Computed values

compound; case; method; remark; mixing enthalpy ΔH_mix with respect to BiI₃ and SbI₃ in the same 2D structure [meV per atom]
BiSbI6; sheet; DFT-PBEsol; doubtful: the cell and its end members may not have kept one structure; 0.392